DFT results

Crystal & System & Functional & Remark & Result \\
\hline
amorphous indium gallium zinc oxide with an atomic ratio of In:Ga:Zn = 3:1:2 & O atom (neighbours Ga at 1.81 Å (which has 4 O), Zn at 1.87 Å (4 O), In at 2.27 Å (6 O)), quenched structure 3 without defects, reorganized into a lower-energy form, spectrum broadened by 1 eV, energy scale aligned using the measured ZnO peak & r²SCAN with half a core hole & not checked against measurements; a learned potential made the glass & σ$_{peak}$ (O K-edge absorption, 1st of 3 peaks) 0.84 Mb; O K-edge XAS peak cross-section (peak 2 of 3) 1.04 Mb; O K-edge XANES peak cross-section (peak 3 of 3) 0.64 Mb \\
amorphous InZnO_x (In/Zn = 1/3) & O atom (neighbours Zn at 2.04 Å (which has 4 O), Zn at 2.04 Å (5 O), In at 2.14 Å (6 O), In at 2.16 Å (6 O)), pristine structure from quench run 3, 1 eV line broadening, absolute energy scale set by the measured peak of ZnO & r²SCAN with a full core hole & not checked against measurements; a learned potential made the glass & O K-edge XAS cross section at the maximum of the sole peak 0.97 Mb \\